## B1 Pd1 Pt2 in Cmcm, (100)-oriented surface, 8.4 Å film
r2SCAN+SOC results
work function Φ: 5.16 eV

## Fe1 Ni3 Pt4 in I4/mmm, (100)-oriented surface, 9.5 Å film
r2SCAN results
work function Φ: 5.13 eV

## Au1 Pd1 Sb2 Sn6 in C2, (100)-oriented surface, 5.8 Å film
r2SCAN results
remark: doubtful: the cells may differ in a second way, such as a distortion that only some of them made, so their differences needn't come from the stated change
work function Φ: 3.96 eV

## Au1 Ba2 Mg1 in R3m, (11-20)-oriented surface, 14.2 Å film
PBEsol results
work function Φ: 2.78 eV

## Cu1 Te8 V4 in F-43m, (001)-oriented surface, 5.4 Å film
HSE06 results
work function Φ: 5.14 eV

## double perovskite La<sub>2</sub>CoPtO<sub>6</sub>, (010)-oriented surface, 5.8 Å film
optB88-vdW results
work function Φ: 4.57 eV

## Ru4 Ti5 W1 in P4/mmm, (110)-oriented surface, 8.6 Å film
PBEsol results
work function Φ: 4.66 eV

## Fe2 Mo1 V1 in P4/mmm, (110)-oriented surface, 5.8 Å film
r2SCAN results
remark: doubtful
work function Φ: 4.55 eV

## Ag5Al2 in R-3m, (10-11) surface, 10.0 Å film
r2SCAN results
remark: doubtful: the cells may differ in a second way, such as a distortion that only some of them made, so their differences needn't come from the stated change
work function Φ: 4.25 eV

## Ru1 V2 in Cmcm, (001)-oriented surface, 6.3 Å film
PBEsol results
work function Φ: 4.78 eV

## Au3 Cu1 Hf2 in P4mm, (110)-oriented surface, 7.4 Å film
HISS results
work function Φ: 4.56 eV

## Al2 Cu1, (010) slab, about 8 Å thick ({110} on the underlying cubic axes), with Ru for the outermost Cu
PBEsol results
work function Φ: 4.36 eV

## Sn1 V1 W1 in I4/mmm, (101)-oriented surface, 12.5 Å film
HISS results
work function Φ: 3.87 eV

## Hf1 Mg3 Sc4 in P4/mmm, (110)-oriented surface, 9.1 Å film
PBEsol results
work function Φ: 3.46 eV

## Cu2 Pd1 Sc8 in C2/m, (110)-oriented surface, 13.4 Å film
SG4 results
work function Φ: 3.03 eV

## Ag1 Te2 Zn1 in I-42d, (110)-oriented surface, 8.8 Å film
PBEsol results
work function Φ: 5.32 eV

## Pd3AuBi6Sb2 in R-3, (0001) surface, 11.9 Å film
MS-B86bl results
work function Φ: 4.04 eV

## As2 La1 Ni1 in P4/nmm, (100)-oriented surface, 4.0 Å film
PBEsol results
work function Φ: 4.28 eV

## Al1 Se2 Y3, (001) slab, about 13 Å thick (on the ordered crystal's own axes), with La for the outermost Y
HSE12s results
remark: doubtful
work function Φ: 2.37 eV

## Ti3Ga in Pm-3m, (111) surface, 11.5 Å film
LDA results
work function Φ: 4.48 eV

## Cr1 V4 in R-3m, (10-11)-oriented surface, 13.8 Å film
r2SCAN results
work function Φ: 3.73 eV

## Ag4 Ge2 La3 Sn2 in C2/m, (110)-oriented surface, 6.5 Å film
r2SCAN results
work function Φ: 3.28 eV

## La1 Pd1 Sb2 in P4/nmm, (100)-oriented surface, 6.7 Å film
HISS+SOC results
work function Φ: 4.03 eV

## SrRuIrSi2 in I-4m2, (100) surface, 6.2 Å film
HSE06 results
work function Φ: 3.92 eV

## C2 Hf4 In1 Sb1 in P-6m2, (11-20)-oriented surface, 8.3 Å film
HSEsol results
work function Φ: 3.73 eV

## B1 Ni1 Ta1 in Cmcm, (001)-oriented surface, 7.6 Å film
WC results
work function Φ: 4.46 eV

## Al2 C2 Mn1 Mo3 in P3m1, (11-20)-oriented surface, 4.4 Å film
r2SCAN results
remark: doubtful
work function Φ: 3.97 eV

## Rh4PdGa5 in P4/mmm, (101) surface, 11.6 Å film
LDA results
work function Φ: 4.22 eV

## Nb4RhPt3 in P4/mmm, (110) surface, 9.9 Å film
HSE06 results
work function Φ: 4.35 eV

## Al1 Sn4, (001) slab, about 13 Å thick
r2SCAN results
work function Φ: 4.34 eV

## B1 Pd6 Zn2, (111) slab, about 9 Å thick (on the ordered crystal's own axes)
HSE12s results
work function Φ: 4.61 eV

## HfIrGe in Pnma, (100) surface, 12.9 Å film
LDA results
work function Φ: 3.69 eV